First-principles data

BaCuSi2BS7 [P3_1, no. 144]
functional: r²SCAN
shear elastic modulus: 29 GPa
Young's modulus: 74 GPa

Ge/GaSb0.5As0.5 heterostructure, pseudomorphic on In0.1875Al0.25Ga0.5625As(110)
functional: HSE06 + SOC
remark: this method failed a lab check: barrier for electrons
CBO (GaSb0.5As0.5 relative to Ge): 0.328 eV

Ge/Ge0.90625Sn0.09375 on Ge(001)
functional: HSE06 + SOC
CBO (Ge0.90625Sn0.09375 relative to Ge): -0.0601 eV
VBO (Ge relative to Ge0.90625Sn0.09375): -0.197 eV
calculated Eg(Ge): 0.716 eV
calculated Eg(Ge0.90625Sn0.09375): 0.459 eV

film of tetragonal Cr5B3(101) on δ-Ni2Si(001)
functional: r2SCAN+rVV10
interface separation energy: 4.74 J m⁻²
smallest cross-interface atomic separation: 1.99 Å
contact potential: 0.271 eV

CdZn4Si2O8(O2) [C222_1, no. 20]
functional: r²SCAN
bulk modulus B: 106 GPa

rhombohedral KPrS2(0001) with an antifluorite K2S(110) overlayer, coincidence cell 2
functional: r2SCAN+rVV10 with HSE06 band edges
remark: 4f levels left out
VBO (K2S relative to KPrS2): 0.0698 eV
CBO (K2S relative to KPrS2): 0.349 eV

MgV3O4 [P-4m2]
functional: r²SCAN
net magnetic moment μ: 0.00 μB per atom

monolayer ZrSe2 on RuO2(110)
functional: r2SCAN+rVV10 with HSE06 band edges
remark: this method failed a lab check: a barrier's change between two contacts, against spectra
Schottky barrier height for electrons: 0.575 eV
Schottky barrier height for holes: 0.467 eV

film of MAX-phase V2GaC(0001) on cubic GaAs(111)B
functional: r2SCAN+rVV10
smallest cross-interface atomic separation: 2.47 Å
potential step due to the interface dipole: -0.422 eV

P4/nmm NdOBr(001) on Pnma CsPbBr3(010)
functional: r2SCAN+rVV10 with HSE06 band edges
remark: 4f levels left out
VBO (NdOBr relative to CsPbBr3): -2.05 eV
CBO (NdOBr relative to CsPbBr3): 1.78 eV

Fm-3m MgO(100) on Pnnm In4Se3(010)
functional: r2SCAN+rVV10 with HSE06 band edges
VBO (MgO relative to In4Se3): -2.10 eV
CBO (MgO relative to In4Se3): 3.97 eV

film of cubic CsF(100) on tetragonal Ba2SnO4(001)
functional: r2SCAN+rVV10
interface separation energy: 0.791 J m⁻²
smallest cross-interface atomic separation: 2.72 Å
potential step due to the interface dipole: -0.838 eV

InZr2SbTe2 [P-4m2], partner: SrTiO3(001)
functional: r2SCAN+rVV10
r2SCAN+rVV10 work of adhesion to SrTiO3(001): 0.54 J m⁻²
wetting ratio Wad/2γ with SrTiO3(001) (r²SCAN+rVV10): 0.48

HfS2 on WSSe
functional: HSE06 with r2SCAN's spin-orbit shift
calculated Eg(WSSe): 1.90 eV
calculated Eg(HfS2): 2.01 eV

TaPtBe [Pnma]
functional: a learned potential, on a structure that the potential relaxed and DFT didn't
volume after relaxation with a machine-learning interatomic potential instead of DFT: 13.29 Å³ per atom
formation energy from a machine-learning potential on its own relaxed structure without DFT relaxation: -0.645 eV per atom
ML-potential decomposition energy (negative if stable, structure relaxed by the potential and not by DFT): -13 meV per atom

I41/a BaWO4(101) on P63mc CdSe(10-10)
functional: r2SCAN+rVV10 with HSE06 band edges
VBO (BaWO4 relative to CdSe): -2.16 eV
CBO (BaWO4 relative to CdSe): 2.60 eV